DFT results

Task: estimate the B3LYP-D4/C-PCM with no outer waters result for the monoanion [TaF2(OH)4]⁻ in water solution (octahedral, singlet).
Answer: length of the shortest Ta–F bond 1.972 angstrom, largest tantalum–fluorine bond distance 1.983 angstrom, shortest Ta–OH bond length 1.960 angstrom and length of the longest tantalum–hydroxide bond 1.994 angstrom